With hybrid DFT (HSE06), we obtain for La4Ni3Pt3Mn2Si8 (space group C2) a volume of 18 Å³ per atom.
With r2SCAN+rVV10, we obtain for AgInTeSe (space group P2₁) (remark: doubtful: it includes the strain energy of another functional's geometry) an energy of formation of -0.4 eV per atom.
With hybrid DFT (HSE06), we obtain for Cs₂PdS₂ (space group Immm) a calculated smallest direct gap of 2.620 eV and a hole mass (harmonic mean over directions) of 1.240 m_e.
With DFT (r2SCAN), we obtain for Fe on the Ge site (Fe_Ge) in chalcopyrite ZnGeAs₂ (1 in 8) a lattice constant a of 5.655 Å, a lattice constant c of 11.22 Å, a mean distance from the doped site to its 4 nearest neighbours of 2.399 Å and a change in volume per atom of -0.474 %.
Calculations on Ti on the Si site (Ti_Si) (site 1 of 2) in 4H-SiC (space group P6₃mc) (25% Ti) with B3PW91 yield a calculated widest gap near the Fermi level of 2.320 eV and a calculated gap between filled and empty levels of 2.320 eV. In experiments on undoped SiC (4H, P63mc), the band gap is 3.26 eV (300 K).
With DFT (r2SCAN), we obtain for a TiW₈(110) slab (space group I4/mmm) (20.1 Å film) a work function of 4.9 eV.
With hybrid DFT (HSE06), we obtain for Ca on the Sr site (Ca_Sr) in SrPt₂Si (space group P3₂12) (1 in 9) a substitution energy of -0.1 eV.
With DFT (PBEsol), we obtain for Ag on the Pt site (Ag_Pt) in CoPt₄ (space group C2/m) (1 in 24) a substitution energy of 0.5 eV.
With DFT (r2SCAN), we obtain for the (100) surface of Ra2TeF2 (space group I4/mmm) (6.6 Å film) a surface energy of 0.9 J/m².
Calculations on In₃GaSe₃S (space group Pm) with TM (remark: doubtful: it includes the strain energy of another functional's geometry) yield an energy of formation of -0.5 eV per atom.
With DFT (PBEsol), we obtain for LiGaSe₂ (space group I4̄2d) a transverse speed of sound in a polycrystal of 1.983 km/s and an elastic Debye temperature of 231.3 K.
Calculations on Al substituting for Nb (5-fold site) in gamma-Nb4N3 (space group I4/mmm) (1 in 20) with hybrid DFT (HSE06) yield a density of states within about 0.4 eV of the Fermi level of 0.301 states/eV per atom.